Calculations on an F atom (bonded to Si of the surface) of reacted TaF5 (split into F4Ta (on Si) and F (on Si)) on NiSi(010) (clean surface, Pnma indexing, b = shortest axis) (areal coverage of 0.89 per square nanometer) with r2SCAN ΔSCF on r2SCAN+rVV10 geometries (remark: not checked against measurements; the thin slab distorts; the surface is metastable, as it has a lower form; other products may be lower) yield a ΔEB(F 1s) + Φ(adsorbate-free surface), relative to the average over 5 F bonded to Ta in gaseous TaF5 of -3.24 eV, an initial-state part of the F 1s shift (relative to F bonded to Ta in gaseous TaF5, a mean over 5 such atoms, after adding the adsorbate-free surface's work function) of -0.81 eV and a final-state (screening) part of the F 1s shift (relative to F bonded to Ta in gaseous TaF5, a mean over 5 such atoms, after adding the adsorbate-free surface's work function) of -2.43 eV.
With HSE06 ΔSCF on r2SCAN+rVV10 geometries, we obtain for an F atom (bonded to Si of the surface) of reacted hexafluorobutadiene (split into C4F5 (on Si) and F (on Si)) on Si(100)-(2×1):F with F–Si–Si–F dimers (areal coverage of 0.85 per square nanometer) (remark: not checked against measurements; other products may be lower) a F 1s core-level shift vs. gas-phase C4F6 (F bonded to C, F–C bond length 1.35 Å) of -1.47 eV.
With r2SCAN ΔSCF on r2SCAN+rVV10 geometries, we obtain for an F atom (bonded to 3 La of the surface; F-surface La 2.45 to 2.60 Å; one of 2 alike) of reacted NF3 (split into NO (with O from the slab, on La and O) and 3 × F (on La)) on La2O3(0001) (hexagonal phase, clean surface) (areal coverage of 0.83 per square nanometer) (remark: not checked against measurements; other products may be lower; a little less sure, as it converged slowly) a F 1s XPS chemical shift referenced to the F atom bonded to N in the free NF3 molecule of -6.71 eV and a core-hole screening part of the F 1s CLS relative to F bonded to N in an isolated NF3 molecule of -1.97 eV.
With HSE06 ΔSCF on r2SCAN+rVV10 geometries, we obtain for an F atom (bonded to C, and to Hf of the surface) of intact adsorbed hexafluoroacetylacetone (enol) on surface-fluorinated monoclinic HfO2(001) bearing 7.6 bridging fluorine atoms per square nanometer (areal coverage of 0.95 per square nanometer) (remark: not checked against measurements; one of several forms of this termination; the surface is metastable, as it has a lower form; at best metastable, as a reacted form is lower) a F 1s binding energy shift with respect to F bonded to C in Hhfac vapor, average of 3 like atoms of -0.49 eV.
With r2SCAN ΔSCF on r2SCAN+rVV10 geometries, we obtain for an F atom (in C4F6; bonded to C, and to Ti of the surface; F-C 1.38 Å, F-surface Ti 2.46 Å) of reacted hexafluorobutadiene (rearranged) on clean (101) face of TiO2 in the anatase structure (areal coverage of 0.86 per square nanometer) (remark: not checked against measurements; other products may be lower) a F 1s core-level shift vs. gas-phase C4F6 (F bonded to C, F–C bond length 1.31 Å) of -1.35 eV, an initial-state part of the F 1s shift (relative to F bonded to C in gaseous C4F6, F-C 1.31 Å) of 0.12 eV and a final-state (screening) part of the F 1s shift (relative to F bonded to C in gaseous C4F6, F-C 1.31 Å) of -1.47 eV.
With HSE06 ΔSCF on r2SCAN geometries, we obtain for the Ca(Ga)-F(N) complex in wurtzite GaN (charge -1, atom: F with 2 Ga at 1.88 to 2.11 Å and 1 Ca at 2.14 Å, part of the defect) (remark: such values missed their lab check, which had only other elements) a F 1s core-level binding energy shift relative to substitutional F on the N site in charge state +2 of -2.47 eV.
With HSE06 ΔSCF on r2SCAN+rVV10 geometries, we obtain for an F atom (bonded to C, and to Si of the surface) of intact adsorbed hexafluorobutadiene on bare (0001) face of beta-Si3N4 (areal coverage of 0.67 per square nanometer) (remark: not checked against measurements; the surface is metastable, as it has a lower form; at best metastable, as a reacted form is lower; less sure, as electrons probably drifted into a level that the hole pulls down) an EB(F 1s) − EB(F 1s of gaseous C4F6, site bonded to C at 1.35 Å) of 1.68 eV.
Calculations on an F atom (bonded to C, and to Al of the surface; one of 2 alike) of intact adsorbed hexafluoroacetylacetone (enol) on clean α-Al2O3(0001) surface (areal coverage of 0.73 per square nanometer) with PBEsol ΔSCF on r2SCAN+rVV10 geometries (remark: not checked against measurements; at best metastable, as a reacted form is lower; a bond of the surface opens) yield a core-level F 1s binding-energy shift (relative to F bonded to C in gaseous Hhfac, a weighted mean over 4 such atoms) of -0.76 eV.